First-principles data

r2SCAN gives In migration by the vacancy mechanism in Os in P63/mmc (on Os's site, paired with a vacancy of Os) a Bader charge on In in the most stable configuration of 0.75 e, a m_In, lowest-energy state of 0 μ_B, a ground-state relaxation volume of 0.8 Å^3 and a d_min(In-Os) in the lowest-energy configuration of 2.69 Å.

r2SCAN gives vacancy-assisted In migration in hexagonal Pd₂Si in P6̄2m (occupying the Pd lattice site, associated with a missing Pd atom) a Bader charge on In at the saddle point of 0.76 e, a magnetic moment of In at the transition state of 0 μ_B, a transition-state relaxation volume of 9.5 Å^3, a d_min(In-Pd) at the TS of 2.57 Å and a d_min(In-Si) at the TS of 2.77 Å.

r2SCAN on r2SCAN+rVV10 geometries predicts that a surface In atom (bonded to 5 O, and to O of the adsorbate; 1.4 Å below the adsorbate-free surface's top heavy atom; one of 2 alike) beside the adsorbed product of the step OH* + AcOH → OAc* + H2O on hydroxylated cubic bixbyite In₂O₃(111) (3.4 bridging OH/nm²) (coverage = 0.56/nm2) (remark: the product may have lower forms) has a Q_Bader of In (ground state) of 1.97 e, an In Bader charge (core-hole state, incl. hole charge) of 2.41 e and a CLS_max − CLS_min for In 3d5/2 over like atoms (initial state) of 0.21 eV.

r2SCAN predicts that Inᵢ diffusion in trigonal Ta₂C in P3̄m1 has a Bader charge on In at the saddle point of -0.86 e, a magnetic moment of In at the transition state of 0 μ_B, a transition-state relaxation volume of 27.9 Å^3, a d_min(In-Ta) at the TS of 2.42 Å and a d_min(In-C) at the TS of 3.14 Å.

r2SCAN predicts that In migration by the vacancy mechanism in NbC in Fm-3m (on C's site, paired with a vacancy of C) has a Bader charge on In at the saddle point of -0.14 e, a magnetic moment of In at the transition state of 0 μ_B, a transition-state relaxation volume of 22.5 Å^3, a d_min(In-C) at the TS of 2.12 Å and a d_min(In-Nb) at the TS of 2.51 Å.

r2SCAN predicts that C-site In in orthorhombic Mo₂C in Pbcn has a q_Bader(In) of -0.05 e, an In magnetic moment of 0 μ_B, a trace of the relaxation volume tensor of 17.1 Å^3, a closest In-Mo contact of 2.48 Å and a closest In-C contact of 2.74 Å.

r2SCAN on r2SCAN+rVV10 geometries predicts that a surface In atom (bonded to 3 P, and to O of the adsorbate; 0.5 Å below the adsorbate-free surface's top heavy atom) beside intact adsorbed H2O2 on clean InP(110) slab (coverage = 0.68/nm2) (remark: at best metastable, as a reacted form is lower) has a Q_Bader of In (ground state) of 1.00 e and an In Bader charge (core-hole state, incl. hole charge) of 1.16 e.